Computed values

NaNiPS4 [I4/mcm]
functional: HSE06 hybrid DFT
calculated band gap: 2.61 eV